First-principles data

According to PBEsol ΔSCF on r²SCAN+rVV10 geometries, an O atom (in Cl3H2HfO3Zr; bonded to H, Zr and Hf) of the adsorbed product of the step Zr-O-H* + HfCl4 → Zr-O-HfCl3* + HCl (earlier: ZrCl4 binds at O-H and loses Cl as HCl, then H2O replaces the grafted group's Cl with OH, releasing HCl (three times)) on (101) face of alpha-cristobalite SiO2 carrying 4.9 hydroxyls per square nanometre as single silanols (adsorbed at an areal density of 0.61/nm²) (remark: its lab check passed, but had no case like this; the product may have lower forms) has a core-level O 1s binding energy (from the vacuum level of the adsorbate-free surface, calibrated to one measured line) of 538.45 eV and a core-level O 1s binding-energy shift (relative to the substrate's own line) of 0.51 eV. According to PBEsol ΔSCF on r²SCAN+rVV10 geometries, a surface O atom (bonded to 3 Hf, and to Si of the adsorbate; 1.3 Å below the adsorbate-free surface's top heavy atom) beside intact adsorbed trisilylamine on hydroxylated monoclinic HfO2(-111), with 2.3 terminal OH and 2.3 bridging OH per nm² (coverage 0.76 per nm²) (remark: its lab check passed, but had no case like this) has a core-level O 1s binding energy (from the vacuum level of the adsorbate-free surface, calibrated to one measured line) of 535.62 eV and a core-level O 1s binding-energy shift (relative to the substrate's own line) of 0.27 eV. According to PBEsol ΔSCF on r²SCAN+rVV10 geometries, a surface O atom (bonded to H and 2 Al, and to Ga of the adsorbate; donating 2 H bonds to O; 0.1 Å above the adsorbate-free surface's top heavy atom) beside intact adsorbed GaEt3 on hydroxylated α-Al2O3(0001) surface with 15.3 bridging OH groups per nm² (adsorbed at an areal density of 0.73/nm²) (remark: its lab check passed, but had no case like this) has a core-level O 1s binding energy (from the vacuum level of the adsorbate-free surface, calibrated to one measured line) of 535.93 eV and a core-level O 1s binding-energy shift (relative to the substrate's own line) of 1.59 eV.